Computed values

crystal  symmetry  system  method  remark  isotropic hyperfine parameter a(⁶⁹Ga) [MHz]  b(⁶⁹Ga) (axial hf term, A∥ = a + 2b) [MHz]
GaN  -  interstitial F (F_i), charge 0, spin 1/2, about Cs symmetry, nucleus: Ga with 4 N at 1.93 to 1.95 Å, 4.1 Å from the atom with the most spin, mean of 2 alike  DD-PBE0 on HSE06 geometries  this charge is never the stable one; the isotropic part lacks core polarization  -2.75  1.85
beta-Ga2O3  C2/m  Zn incorporated on the Ga sublattice (Zn_Ga), charge 0, spin 1/2, on the Ga site with 4 O at a mean 1.84 Å, about Cs symmetry, nucleus: Ga with 6 O at 1.93 to 2.14 Å, 4.7 Å from the atom with the most spin, mean of 2 alike  PBEsol on HSE06 geometries  the isotropic part lacks core polarization  -4.88  0.38
InGaZnO4  P2/m  oxygen–gallium divacancy (V_O–V_Ga), Ga and Zn ordered in rows, charge 0, spin 1/2, on the O site with 2 Ga and 2 Zn at a mean 1.99 Å, about C1 symmetry, nucleus: Ga with 5 O at 1.87 to 2.17 Å, 1.88 Å from the atom with the most spin  HSE06 hybrid DFT  the isotropic part lacks core polarization  -96.0  -0.80
GaAs  -  gallium–arsenic divacancy (V_Ga–V_As), charge -1, spin 1/2, about Cs symmetry, nucleus: Ga with 3 As at 2.40 to 2.41 Å, 4.24 Å from the atom with the most spin, mean of 2 alike  DD-PBE0 on HSE06 geometries  this charge is never the stable one; the isotropic part lacks core polarization  22.8  15.2